DFT results

| compound | symmetry | case | theory | theoretical band gap [eV] | experiment |
|---|---|---|---|---|---|
| 3C-SiC | F-43m | +4.5% biaxial strain in the (001) plane, other dimensions held | HSE06@PBE | 1.87 | unstrained SiC (β, sphalerite, F-43m): band gap 2.3 eV (298 K) |